Computed values

BaPb<sub>3</sub>Al<sub>2</sub>Nb<sub>2</sub>O<sub>12</sub> (space group I4mm) / PBEsol / formation enthalpy: -2.41 eV per atom
PbBr2 (space group Cmce), +3% biaxial strain in the (001) plane, other dimensions held / PBE0@PBE / theoretical lowest direct band-gap energy E<sub>dir</sub>: 4.271 eV [lab value: unstrained PbBr2 (Pnma): band gap 4.23 eV (from exciton spectrum)]